First-principles data

When a MoSe2 multilayer of 5 layers in the AbA BcB CaC BcB AbA stacking order (registry given bottom first, anions in caps) is calculated with rev-vdW-DF2 with spin-orbit coupling (remark: not checked against measurements), the VB edge position at Γ relative to E_vac on the upper side is -5.130 eV, the layer-projected weight of the valence band maximum (VBM) on layer 1 from the bottom is 3 %, the layer-projected weight of the valence band maximum (VBM) on layer 2 from the bottom is 24 %, the layer-projected weight of the valence band maximum (VBM) on layer 3 from the bottom is 46 %, the layer-projected weight of the valence band maximum (VBM) on layer 4 from the bottom is 24 % and the layer-projected weight of the valence band maximum (VBM) on layer 5 from the bottom is 3 %.